Compound  Space group  Theory  Cell length a [angstrom]  b [angstrom]  Lattice parameter c [angstrom]
CGe3Si4  No. 25  r2SCAN meta-GGA  3.695  7.454  5.233